Crystal & Space group & System & Functional & Remark & Result \\
\hline
clean molybdenum (110) surface & - & reaction C2H3O* → CH3* + CO* at a full inhibitor layer of acetic acid (bound by AcOH → C2H3O* + O* + ½ H2; 3.9 per nm²), 1.54 nm² cell & r2SCAN+rVV10 & this method missed its lab check on layers' densities and losses & energy barrier to reaction 1.35 eV \\
H loss from cyclo[C(CHCH)CHCHCHCH]* to the surface, giving cyclo[C(CHCH)CCHCHCH]* + H*, on Rh(211) & - & - & rev-vdW-DF2 & - & carbon-hydrogen distance in the activated complex (bond being broken) 1.58 Å; transition-state imaginary-mode wavenumber with immobile slab atoms, sign dropped 792 cm^-1; transition-state net Bader charge of the adsorbate -0.58 e; ΔZPE‡ (forward) -0.19 eV \\
dissociation step cyclo[CH(SiI3)CHCHCHCH]_ads → Cp_ads + SiI3_ads on a tetragonal MoSi2(112) slab terminated by Si & - & - & RPBE//rev-vdW-DF2 & not checked against measurements; the surface itself rearranges & reaction energy for separately adsorbed reactants and products -0.34 eV \\
amorphous oxide of In and Zn in the atomic ratio 1:1 & - & In atom (neighbours O at 2.01, 2.07, 2.11 and 2.14 Å; nearest metal In at 3.14 Å; 2.53 Å from the defect) at an O vacancy (charge +1; the missing O was bonded to 3 In and 1 Zn; nearest metals In at 2.1 Å, In at 2.5 Å, Zn at 2.6 Å, In at 2.9 Å and Zn at 3.4 Å) & r2SCAN & not checked against measurements; a learned potential made the glass; it may ionize in a larger cell; this method's Ga and In couplings were 30 to 70% too small in two measured radicals; the isotropic part lacks core polarization; this form is never the stable one in HSE06 & ¹¹⁵In hyperfine tensor average (A_xx + A_yy + A_zz)/3 259 MHz; smallest-magnitude eigenvalue of the In-115 hyperfine matrix 243 MHz; intermediate-magnitude principal value of the ¹¹⁵In hyperfine tensor 247 MHz; largest-magnitude principal value of the ¹¹⁵In hyperfine tensor 286 MHz \\
aqueous conversion of [Ti(H2PO2)(OH)3(H2O)2] (distorted octahedral, singlet, ligand bound by 1 O) to [Ti(H2PO2)(OH)3] (tetrahedral, singlet, ligand bound by 1 O) & - & balanced by liquid water; ligand, in any protonation state: hypophosphite & r2SCAN-D4/SMD//B3LYP-D4 with no outer waters & not checked against measurements & change in standard Gibbs free energy at 25 °C 19.6 kJ mol⁻¹ \\
AlN & - & selenium substitutional on nitrogen (Se_N), charge -1, no free-carrier scattering, 1e20 defects/cm³, 300 K, relaxation-time approximation & HSE06 (partly with r2SCAN force constants) + T-matrix and Boltzmann transport & the same calculation in r2SCAN missed its lab check on dopants that give free carriers; the defect's scattering is probably a little low & ν at 50% cumulative κ_L 2.7 THz; phonon MFP Λ at κ_cum/κ_L = 50% 590 nm \\
gaseous RuO(OH) & - & name: hydroxooxoruthenium & ωB97X-D3(BJ) & a ground state's spin is unsure & Hirshfeld charge of the ruthenium atom 0.46 e; Hirshfeld charge on the terminal O atom bonded to the central Ru -0.28 e; Hirshfeld charge of the hydroxo ligand -0.17 e; Hirshfeld atomic spin population of ruthenium 0.86; Hirshfeld N_α − N_β for the terminal O on the central Ru 0.13; Hirshfeld fragment spin population ρ_spin of the hydroxo ligand 0.01 \\
[Ru(NH3)3(H2O)3]³⁺(aq) ⇌ [Ru(NH3)3(OH)(H2O)2]²⁺(aq) + H⁺(aq) & - & - & PBE0-D3(BJ)/SMD//B3LYP-D4 with 12 explicit outer waters & the same calculation in ωB97M-V/SMD missed its lab check; the method's mean absolute error on like measurements is 2.2 log units & pK_a at 25 °C -0.1 \\
an In vacancy near the interface of amorphous Al2O3 on bixbyite In2O3(001) & - & 3.7 Å into the bixbyite In2O3 from interface 1 & HISS & one site in one model; the same calculation in HSE06 missed its lab check & ε(+1/0) above E_V of bixbyite In2O3 1.42 eV; ε(0/-2) above E_V of bixbyite In2O3 2.30 eV; ε(0/-3) above E_V of bixbyite In2O3 2.31 eV \\
a-Al2O3 with a surface OH coverage of 7.2 per nm² & - & reaction O-H* + HBpin → O-B(pin)* + H2 (HBpin = pinacolborane), 1.11 nm² cell & r2SCAN+rVV10 & one patch of a glass that a learned potential made; other bonds change too; the slab has a lower form & bond distance of the new B-O bond in the final state 1.36 Å \\
Na and Sc co-doped wurtzite ZnO (4.17% and 4.17% of cation sites, respectively) & - & stress-free, one quasi-random Zn44Na2Sc2O48 cell & r2SCAN & not checked against measurements & electromechanical coupling coefficient k_t² 9.9 % \\
an isolated pair of neutral Cu and Sn atoms & - & lowest electronic state found, head-on collision, by centre-of-mass energy & scalar-relativistic Hartree-Fock & not checked against measurements & apsis of the collision at 1000 eV 0.625 Å; apsis of the collision at 3000 eV 0.4519 Å \\
solid Zn(C11H22N2OPS)2 (C11H22N2OPS has SMILES CC(C)P([S-])(=NC(=O)N1CCCC1)C(C)C) & - & molecular crystal, space group P-1, 2 formula units per primitive cell & r2SCAN-D4//rev-vdW-DF2 & the same calculation in rev-vdW-DF2 missed its lab check on differences between like compounds; melting and decomposition are ignored; this method overstates metal-organics' vapor pressures, on average over tenfold; a very soft mode may overstate the entropy and pressure & vapour pressure at 25 °C expressed as log₁₀(p/Pa) -9.0; vapour pressure at 200 °C expressed as log₁₀(p/Pa) 2.4; vapour pressure at 250 °C expressed as log₁₀(p/Pa) 4.2; vapour pressure at 300 °C expressed as log₁₀(p/Pa) 5.7; subl. temp. (VP = 1 mmHg) 467 K \\
InGaZnO4 quenched into the amorphous state at 270 K ps⁻¹ & - & Ga atom (bonded to 4 O; 3.38 Å from the defect) at an O vacancy (charge 0; the missing O was bonded to 1 In, 1 Ga and 2 Zn; nearest metals In at 1.6 Å, Zn at 1.8 Å, Ga at 2.3 Å, Zn at 2.8 Å and Ga at 3.4 Å) & r2SCAN & not checked against measurements; a learned potential made the glass; with the core hole its sign may differ & Ga 1s binding energy shift without final-state effects, relative to the Ga average in the defect-free film 0.10 eV; initial-state ΔBE(Ga 1s) vs. the same atom without the defect 0.10 eV \\
shorted Hf0.5Zr0.5O2-based FeCAP (Pca21 phase, (001) orientation) with CoSi2(001) electrodes terminated by cobalt & - & 8 cation planes thick, ordered alloy, fluorite-type CoSi2 strained to fit the film, abrupt single-domain model, polarization counted from cubic fluorite, polarized from bottom to top, with one O vacancy in the outermost layer at the top interface, one per 53 Å², neutral cell, planes counted from the interface that the polarization points away from & r2SCAN+rVV10 & not checked against measurements; the electrode is strained by up to 5.1% & PDOS of cation plane 7 at the Fermi level 0.018 per eV per cation; PDOS of cation plane 8 at the Fermi level 0.19 per eV per cation \\
gas-phase reaction e + HfO(OH) → Hf(OH) + O⁺ + 2e & - & - & ωB97M-V//ωB97X-D3(BJ) & not checked against measurements & thermodynamic threshold energy at 0 K 20.95 eV \\
monoclinic HfO2 & - & fluorine substitutional on oxygen next to a hydrogen interstitial (F_O–H_i), on the O site with 3 Hf neighbours at a mean 2.08 Å, net spin 1 μB at charge +1 and 0 μB at charge 0, in a metastable form at charge +1 & r2SCAN & one charge is never the lowest (negative U); such values missed their lab check & E(q = +1, R_eq of q = 0) − E(q = +1, R_eq of q = +1) 1.49 eV; E(q = 0, R_eq of q = +1) − E(q = 0, R_eq of q = 0) 2.16 eV \\
4H-SiC & P6_3mc, no. 186 & oxygen interstitial next to an oxygen interstitial (O_i–O_i), 4H polytype, charge 0, Cs symmetry, local vibrational mode: the 2nd highest of 4 & PBEsol at r2SCAN's lattice & - & harmonic wavenumber ν̃ 1078 cm^-1 \\
ZnO & - & nitrogen substitutional on oxygen next to a vacant zinc site (N_O–Va_Zn), charge 0, spin 1/2, about C1 symmetry, nucleus: Zn with 3 O at 1.96 to 1.99 Å and 1 N at 1.99 Å, 1.99 Å from the atom with the most spin & HSE06 & this charge is never the stable one; the isotropic part lacks core polarization & isotropic hyperfine coupling constant of ⁶⁷Zn -13.8 MHz; axial hyperfine parameter b(⁶⁷Zn) (where A∥ = a + 2b) 2.36 MHz \\
bare Si(001) slab with the (2×1) reconstruction & - & gain peak (mostly the antisymmetric P-H stretch of PH2 bonded to Ge) in the infrared difference spectrum (after less before, reacting groups only, field normal to the surface, 20 cm-1 line width) of the step PH3(g) → PH2* + H* (at the two atoms of one dimer (bare Ge and bare Ge)), 2.4 nm² cell & r2SCAN+rVV10 & the product may have lower forms & band position (harmonic approximation) 2359 cm^-1 \\
Si(100)-(2×1), with one H on each dimer atom versus amorphous SiO2 with 4.1 OH per nm² & - & initial uptake of MoCl5 after the inhibitor (dimethylamino)trimethylsilane (100 Pa; a layer with a one-molecule gap in each cell wherever it stays), precursor at 10 Pa & transition-state theory on HSE06-D3(BJ)//r2SCAN+rVV10 (no better than guessing on published processes) & r2SCAN+rVV10 missed its lab check on sticking probabilities; first steps on ideal surfaces, not a film's selectivity; one patch of a glass that a learned potential made; the slab has a lower form; this approach missed its lab check on selectivity & log10 of the ratio of the uptake rate on H-terminated Si to that on SiO2 at 250 °C 4.9 \\
2H-MoSe2 (P63/mmc) with As on 2.08% of the Se sites (6.7×10²⁰ cm⁻³) & - & bulk layered crystal, periodic array of neutral dopants, at the undoped r2SCAN+rVV10 lattice, no spin-orbit coupling & TASK on r2SCAN+rVV10 geometries & not checked against measurements; the sampled k-points may miss some valleys & valence band maximum relative to the Fermi level in the undoped crystal with the same hole density and a uniform neutralising background 0.304 eV \\
hydroxylated m-ZrO2(-111) slab carrying 4.5 bridging OH per nm² & - & reaction O-H* + Ru(tmm)(CO)3 → O-Ru(CO)3(tmm·H)* (Ru(tmm)(CO)3 = tricarbonyl(trimethylenemethane)ruthenium) at a full inhibitor layer of butylphosphonic acid (bound by BuPO3H2 + OH* → PC4H10O3* + H2O; 4.5 per nm²), less one molecule per cell,, 1.33 nm² cell, gas at 10 Pa & transition-state theory on ωB97M-V//r2SCAN+rVV10 & not checked against measurements; a higher saddle may lie on the way; from a constrained structure, not a true saddle; the product can fall back, so it assumes a further step that takes 1 s; the reference layer relaxed to a lower form; the true top may be higher; with estimated vibrations & log10 of the net rate per site in s⁻¹ at 150 °C, for this reaction in the absence of competing ones -33.7; log10 of the net rate per site in s⁻¹ at 250 °C, for this reaction in the absence of competing ones -29.6; log10 of the net rate per site in s⁻¹ at 350 °C, for this reaction in the absence of competing ones -27.0 \\
rearranged form of bare β-Ga2O3(010), after replacing 0.7 O per nm² by S & - & reaction O(surface) + H2S(g) → S(surface) + H2O(g), 1.37 nm² cell & RPBE//r2SCAN+rVV10 & not checked against measurements & mean reaction energy between zero coverage and this coverage -1.25 eV \\